Simulation summary

PET-OMAD-S (machine-learned potential) run on yttrium gallium nitride (YGa₂N₃) in Immm finished: shear modulus (Hill average) = 81.41 GPa, Young's modulus (Hill average) = 213.8 GPa, Poisson's ratio (Hill average) = 0.313, longitudinal speed of sound in a polycrystal = 6.687 km/s, transverse speed of sound in a polycrystal = 3.488 km/s, elastic Debye temperature = 519.6 K
DFT (r2SCAN) run on Lu₅Sn₃ intermetallic in P6₃/mcm finished: shear modulus (Hill average) = 52.20 GPa, Young's modulus (Hill average) = 126.5 GPa, elastic constant C11 = 159.3 GPa, elastic constant C12 = 50.99 GPa, elastic constant C13 = 30.10 GPa, elastic constant C33 = 125.0 GPa
PET-MAD-S 1.6 (machine-learned potential) run on strontium hafnium chloride (SrHfCl₂) in P3̄m1 finished: shear modulus (Hill average) = 35.14 GPa, Young's modulus (Hill average) = 83.52 GPa, elastic constant C11 = 105.4 GPa, elastic constant C12 = 33.77 GPa, elastic constant C13 = 16.47 GPa, elastic constant C33 = 70.44 GPa
MACE-MPA-0 (machine-learned potential) run on Co₂GaAl₂ intermetallic in P3m1 finished: shear modulus (Hill average) = 69.69 GPa, Young's modulus (Hill average) = 177.5 GPa, elastic constant C11 = 212.6 GPa, elastic constant C12 = 82.18 GPa, elastic constant C13 = 77.30 GPa, elastic constant C33 = 285.3 GPa
GFN1-xTB (tight binding) run on wurtzite AlP in P63mc finished: shear modulus (Hill average) = 37.06 GPa, Young's modulus (Hill average) = 94.31 GPa, elastic constant C11 = 123.2 GPa, elastic constant C12 = 48.67 GPa, elastic constant C13 = 34.29 GPa, elastic constant C33 = 141.1 GPa
DFT (PBEsol) run on Ga₂NP in P4̄m2 finished: shear modulus (Hill average) = 66.61 GPa, Young's modulus (Hill average) = 168.3 GPa, elastic constant C11 = 220.4 GPa, elastic constant C12 = 49.41 GPa, elastic constant C13 = 87.76 GPa, elastic constant C33 = 174.2 GPa
DFT (PBEsol) run on SiFe2Al in Fm-3m finished: shear modulus (Hill average) = 135.8 GPa, Young's modulus (Hill average) = 341.6 GPa, Poisson's ratio (Hill average) = 0.257, longitudinal speed of sound in a polycrystal = 8.008 km/s, transverse speed of sound in a polycrystal = 4.577 km/s, elastic Debye temperature = 687.6 K
DFT (PBEsol) run on yttrium scandium phosphide (Y₃ScP₄) in Pm3̄m finished: shear modulus (Hill average) = 63.25 GPa, Young's modulus (Hill average) = 154.8 GPa, elastic constant C11 = 224.1 GPa, elastic constant C12 = 28.07 GPa, elastic constant C44 = 46.83 GPa, Poisson's ratio (Hill average) = 0.224
SevenNet-l3i5+D3(BJ) (machine-learned potential) run on indium gallium aluminum nitride (In₆GaAlN₈) in Pm finished: shear modulus (Hill average) = 56.09 GPa, Young's modulus (Hill average) = 148.5 GPa, Poisson's ratio (Hill average) = 0.324, Vickers hardness (empirical estimate) = 8.470 GPa, longitudinal speed of sound in a polycrystal = 5.798 km/s, transverse speed of sound in a polycrystal = 2.959 km/s
MACE-MPA-0 (machine-learned potential) run on scandium aluminum arsenide (ScAlAs₂) in Pnma finished: shear modulus (Hill average) = 29.01 GPa, Young's modulus (Hill average) = 74.80 GPa, energy relative to the P4/mmm structure = 4.21 meV/atom
DFT (PBE) run on Ga₄Sb₂AsP in P4̄2m (remark: doubtful) finished: shear modulus (Hill average) = 27.69 GPa, Young's modulus (Hill average) = 70.90 GPa, elastic constant C11 = 81.19 GPa, elastic constant C12 = 43.11 GPa, elastic constant C13 = 36.66 GPa, elastic constant C33 = 88.64 GPa
PET-OMat-S (machine-learned potential) run on rock salt ScP in Fm3̄m finished: shear modulus (Hill average) = 59.36 GPa, Young's modulus (Hill average) = 146.3 GPa, elastic constant C11 = 207.3 GPa, elastic constant C12 = 33.14 GPa, elastic constant C44 = 45.73 GPa
EAM (force field) run on Co₃PtPdNi intermetallic in Pmm2 finished: shear modulus (Hill average) = 57.47 GPa, Young's modulus (Hill average) = 156.7 GPa, Poisson's ratio (Hill average) = 0.363, longitudinal speed of sound in a polycrystal = 4.713 km/s, transverse speed of sound in a polycrystal = 2.183 km/s, elastic Debye temperature = 316.9 K
PET-OMat-S (machine-learned potential) run on SnCSi₆ in R3m finished: shear modulus (Hill average) = 51.22 GPa, Young's modulus (Hill average) = 129.2 GPa, elastic constant C11 = 167.1 GPa, elastic constant C12 = 61.83 GPa, elastic constant C13 = 44.72 GPa, elastic constant C33 = 175.9 GPa
PW91 run on Li₄H₃O₃I in P2₁/m finished: shear modulus (Hill average) = 8.58 GPa, Young's modulus (Hill average) = 22.48 GPa, Poisson's ratio (Hill average) = 0.310, longitudinal speed of sound in a polycrystal = 3.738 km/s, transverse speed of sound in a polycrystal = 1.960 km/s
PET-OMat-S (machine-learned potential) run on CSi₇ in P4̄3m finished: shear modulus (Hill average) = 64.85 GPa, Young's modulus (Hill average) = 160.6 GPa, elastic constant C11 = 166.9 GPa, elastic constant C12 = 69.98 GPa, elastic constant C44 = 78.82 GPa, Poisson's ratio (Hill average) = 0.238
SevenNet-l3i5 (machine-learned potential) run on rubidium zirconium oxide (Rb₂Zr₂O₅) in P4/mmm finished: shear modulus (Hill average) = 36.39 GPa, Young's modulus (Hill average) = 95.78 GPa, elastic constant C11 = 156.7 GPa, elastic constant C12 = 129.3 GPa, elastic constant C13 = 42.25 GPa, elastic constant C33 = 102.4 GPa
PET-OMAD-S (machine-learned potential) run on TaMo5 in P2/m finished: shear modulus (Hill average) = 86.71 GPa, Young's modulus (Hill average) = 232.8 GPa
SevenNet-l3i5 (machine-learned potential) run on Zr₂CoCu intermetallic in Pm finished: shear modulus (Hill average) = 15.87 GPa, Young's modulus (Hill average) = 45.52 GPa, Poisson's ratio (Hill average) = 0.434, longitudinal speed of sound in a polycrystal = 4.277 km/s, transverse speed of sound in a polycrystal = 1.463 km/s, elastic Debye temperature = 192.4 K
DFT (PBE) run on K6BiAs in P4/mmm finished: shear modulus (Hill average) = 6.35 GPa, Young's modulus (Hill average) = 16.31 GPa, elastic constant C11 = 25.76 GPa, elastic constant C12 = 1.03 GPa, elastic constant C13 = 11.12 GPa
MACE-MPA-0 (machine-learned potential) run on yttrium hafnium zirconium oxide (Y₂HfZrO₇) in Cm finished: shear modulus (Hill average) = 28.52 GPa, Young's modulus (Hill average) = 78.17 GPa, Poisson's ratio (Hill average) = 0.371, longitudinal speed of sound in a polycrystal = 5.246 km/s, transverse speed of sound in a polycrystal = 2.378 km/s, elastic Debye temperature = 312.0 K
DFT (PBE) run on copper tantalum oxide (CuTaO₃) in R3̄c finished: shear modulus (Hill average) = 63.13 GPa, Young's modulus (Hill average) = 172.6 GPa, highest zone-centre vibration of the computed cell = 809.6 cm⁻¹, Poisson's ratio (Hill average) = 0.367, longitudinal speed of sound in a polycrystal = 5.912 km/s, transverse speed of sound in a polycrystal = 2.713 km/s
MACE-MPA-0 (machine-learned potential) run on Pt₃Cd₃Sn₂ intermetallic in Pm (remark: doubtful: it relaxed to a cell whose proportions differ from the given one's by over 8%) finished: shear modulus (Hill average) = 16.75 GPa, Young's modulus (Hill average) = 46.69 GPa, Poisson's ratio (Hill average) = 0.393, longitudinal speed of sound in a polycrystal = 2.848 km/s, transverse speed of sound in a polycrystal = 1.194 km/s, elastic Debye temperature = 146.9 K
DFT (PBE) run on GaAlPSb in Pmm2 finished: shear modulus (Hill average) = 36.50 GPa, Young's modulus (Hill average) = 90.99 GPa, Poisson's ratio (Hill average) = 0.246, Vickers hardness (empirical estimate) = 5.512 GPa, longitudinal speed of sound in a polycrystal = 5.137 km/s
DFT (PBEsol) run on yttrium aluminum oxide (YAlO₃) in R32 finished: shear modulus (Hill average) = 78.45 GPa, Young's modulus (Hill average) = 205.8 GPa, elastic constant C11 = 323.7 GPa, elastic constant C12 = 154.6 GPa, elastic constant C13 = 122.7 GPa
MACE-MPA-0 (machine-learned potential) run on Li₃InAs₂Mo₂O₁₄ in P1̄ finished: shear modulus (Hill average) = 33.57 GPa, Young's modulus (Hill average) = 86.26 GPa, Poisson's ratio (Hill average) = 0.285, longitudinal speed of sound in a polycrystal = 5.157 km/s, transverse speed of sound in a polycrystal = 2.828 km/s, elastic Debye temperature = 403.3 K
EAM (force field) run on FePt₂Ni intermetallic in P4/mmm (remark: not the ground state) finished: shear modulus (Hill average) = 54.78 GPa, Young's modulus (Hill average) = 151.3 GPa, elastic constant C11 = 272.7 GPa, elastic constant C12 = 185.1 GPa, elastic constant C13 = 195.2 GPa, elastic constant C33 = 222.4 GPa
PET-OMAD-S (machine-learned potential) run on In₅Ga₃P₃Sb₅ in Pm finished: shear modulus (Hill average) = 22.61 GPa, Young's modulus (Hill average) = 59.04 GPa, Poisson's ratio (Hill average) = 0.305, Vickers hardness (empirical estimate) = 3.415 GPa, longitudinal speed of sound in a polycrystal = 3.873 km/s, transverse speed of sound in a polycrystal = 2.050 km/s
PET-OMAD-S (machine-learned potential) run on yttrium scandium nitride (YSc₅N₆) in P2/m finished: shear modulus (Hill average) = 152.2 GPa, Young's modulus (Hill average) = 361.8 GPa, Poisson's ratio (Hill average) = 0.188, longitudinal speed of sound in a polycrystal = 9.170 km/s, transverse speed of sound in a polycrystal = 5.682 km/s, elastic Debye temperature = 822.2 K
PET-OMAD-S (machine-learned potential) run on Cd₂Zn₂S₃Se in P3m1 finished: shear modulus (Hill average) = 21.31 GPa, Young's modulus (Hill average) = 57.43 GPa, elastic constant C11 = 88.57 GPa, elastic constant C12 = 48.31 GPa, elastic constant C13 = 42.95 GPa, elastic constant C33 = 124.6 GPa
SevenNet-l3i5 (machine-learned potential) run on In₇P₄As₂Sb in Cm finished: shear modulus (Hill average) = 26.19 GPa, Young's modulus (Hill average) = 66.95 GPa, Poisson's ratio (Hill average) = 0.278, Vickers hardness (empirical estimate) = 3.955 GPa, longitudinal speed of sound in a polycrystal = 4.142 km/s, transverse speed of sound in a polycrystal = 2.297 km/s
PET-MAD-S 1.6 (machine-learned potential) run on Pt₄S₄SeTe₃ in R3m finished: shear modulus (Hill average) = 20.66 GPa, Young's modulus (Hill average) = 54.07 GPa, elastic constant C11 = 81.54 GPa, elastic constant C12 = 34.51 GPa, elastic constant C13 = 28.76 GPa, elastic constant C33 = 77.16 GPa